| Crystal | Space group | Method | Remark | Magnetic moment per atom [μ_B/atom] |
|---|---|---|---|---|
| Ba₂NiGe₂P₅ | P1̄, #2 | r²SCAN | the magnetic order is undecided | 0.00 |
| BaCa₂O₃ | Pnma, #62 | r²SCAN | - | 0.00 |
| Ca3RuInP4 | P2/m | r²SCAN | - | 0.00 |
| NaCa₅Ni₄O₁₂ | C2, #5 | r2SCAN+U | - | 0.23 |
| AgVO₂(NO₃) | P2₁/m, #11 | HSE06+D3 | the magnetic order is undecided | 0.12 |
| TiSbSe₃ | Pnma, #62 | r2SCAN+rVV10 | the magnetic order is undecided | 0.20 |
| Bi₂O₃ | Pnma, #62 | r2SCAN+rVV10 | - | 0.00 |
| CuMnTeO₅F | Pna2₁, #33 | r2SCAN+U | - | 0.00 |
| LiPtSb | P6₃/mmc, #194 | r²SCAN | - | 0.00 |
| KLi₃TiS₄ | P4̄3m, #215 | HSEsol | - | 0.00 |
| NaSrMgBiTe | P4/nmm, #129 | vdW-DF3-opt2 | - | 0.00 |
| Co₅Al₂Te₃ | P2₁/m, #11 | r2SCAN+rVV10 | the magnetic order is undecided | 0.49 |
| AlMo₃O₆ | R32, #155 | r²SCAN | - | 0.00 |
| Cu₂SeO₆ | P1̄, #2 | r2SCAN+U | - | 0.11 |
| Nb2Fe3Si | P63/mmc | r²SCAN | - | 0.00 |
| hexagonal Mn₂P | - | r2SCAN+rVV10 | - | 1.35 |
| Cr₃Nb₂WO₁₂ | I4₁md, #109 | r2SCAN+U | - | 0.56 |
| Mn3Zn | P4/mmm | r²SCAN | - | 0.94 |
| Sr₂ZnGeS₅ | Pbca, #61 | r²SCAN | - | 0.00 |
| Sc₂WN₄ | Fd3̄m, #227 | r²SCAN | - | 0.00 |
| CaZn₂O₃ | R3̄m, #166 | r²SCAN | - | 0.00 |
| AlF | P3̄, #147 | r²SCAN | - | 0.00 |
| SrAgNbO₄ | Cccm, #66 | r²SCAN | - | 0.00 |
| MnCu₃Al₄ | R3̄m, #166 | r²SCAN | - | 0.00 |
| ZnFeAuSe₃ | P2₁2₁2, #18 | r2SCAN+rVV10 | - | 0.00 |
| BaZrO₂ | P4₂/mmc, #131 | r²SCAN | - | 0.00 |
| FeWCl₆ | Cm, #8 | r2SCAN+U+rVV10 | the magnetic order is undecided | 0.00 |
| orthorhombic CuGeO₃ | - | r²SCAN | - | 0.00 |
| Ni3CuGaGe3 | Pm | r2SCAN+rVV10 | - | 0.00 |
| SrAlO2F | P21/m | r²SCAN | - | 0.00 |
| WSi₂ | Pnma, #62 | r²SCAN | - | 0.00 |
| TlRuO₄ | P2₁/c, #14 | r²SCAN | - | 0.00 |